DFT results

1. BiAlO3 in Pcca: HSE06 calculated lowest direct bandgap 3.574 eV
2. La2PdPtGa4Al8 in I4/mmm: PBEsol calculated energy gap 0.00 eV
3. PbCu3S2Se2 in Fmm2: r2SCAN average volume per atom 21.4 A^3/atom
4. CoPt2Zn in P4mm: SevenNet-0 (machine-learned potential) average volume per atom 14.0 A^3/atom
5. CoPdNiSi6 in P3m1: PBEsol DOS within ~0.2 eV of EF 0.211 states/eV per atom
6. Cd2FeHgTe4 in Pmm2: PBEsol net spin moment 0.00 Bohr magnetons per atom
7. WNb3S7Te in Pm: LDA DOS within ~0.4 eV of EF 0.614 states/eV per atom
8. La2InO2 in I4/mmm: HSE06 average volume per atom 24.7 A^3/atom
9. LuNiP2 in P4/nmm: MACE-MPA-0 (machine-learned potential) (remark: without LO-TO splitting) highest phonon wavenumber at q = 0 (without LO–TO splitting) 327 1/cm
10. scheelite-type KTcO4, biaxial ε∥ = -1.6%, (001) plane: rSCAN me* 2.63 m_e
11. IrPd2Ge4 in P-1: LDA (remark: doubtful: it includes the strain energy of another functional's geometry) ΔHf -0.29 eV per atom
12. Cs2MgGe in Cmcm: LDA ΔHf -0.23 eV per atom
13. HfVSe2Te2 in P3m1: rev-vdW-DF2 DOS within ~0.4 eV of EF 0.571 states/eV per atom, spin polarization near the Fermi level 53.80 %, highest spin moment of any atom 1.311 μB
14. NaCuS in Pnma, cell parameters taken from AgCuS: PBEsol hole eff. mass (directional harmonic avg.) 0.186 m_e
15. YCuO3 in R-3c: SevenNet-0 (machine-learned potential) min. optical phonon freq. at Γ (imag. as negative) -96.41 1/cm
16. Zr2Ni4ZnAl in P-3m1: PBEsol min. optical phonon freq. at Γ (imag. as negative) 109.8 1/cm